Compound	System	Functional	Remark	log10 of the probability of reaction per impinging gas molecule at 300 °C, provided the layer does not block it
reaction Ir(cod)(Cp)* → Ir(cyclo[CCH2CH2CHCHCH2CH2CH])(Cp)* + H* on Ir(211) precovered with 1.6 (Cp) per nm²	1.82 nm² cell, cod: 1,5-cyclooctadiene	harmonic transition-state theory on r²SCAN+rVV10//rev-vdW-DF2	the same calculation in rev-vdW-DF2 missed its lab check on clean surfaces' barriers; the barrier may be far too high, as the path may not begin at the reactant's lowest pose; any barrier to entering the layer is left out; may be too fast, as any rise to the separated fragments isn't counted	0.0